Calculated properties

Within DFT-r2SCAN, the γ-line for a rigid shift of 1/6[11-2] on the (111) plane of GaAs (space group No. 216) (in the glide set) is found to have a magnitude of the slip displacement vector of 2.314 Å.
Si-N bond breaking by H2O (NH$_3$-assisted, aqueous, Si3N4 cluster model Si(OH)$_3$-NHSiH$_3$) (3 further explicit waters, etchant at 1 mol/L, associative path) was studied in PBE0-D3(BJ)/SMD//B3LYP-D4 (remark: this method missed its lab check), where its product-complex free energy at 25 °C, referenced to the free reactants equals -20.8 kJ mol⁻¹.
Within ωB97X-D3(BJ), gaseous CF3CH=CHF⁺ (doublet, cation of: (E)-1,3,3,3-tetrafluoropropene) is found to have an E$_{ZPE}$ of 1.344 eV.
Within binary-encounter-Bethe (BEB) theory on Hartree-Fock orbitals with an ωB97M-V threshold, gaseous MoCl3Br2 (name: dibromotrichloromolybdenum) (remark: not checked against measurements; its ionization threshold is unsure; Hartree-Fock's electronic state may differ from DFT's) is found to have a maximum total EI cross section of 20.1 Å² and an energy of the electron-impact ionisation cross-section maximum of 70 eV.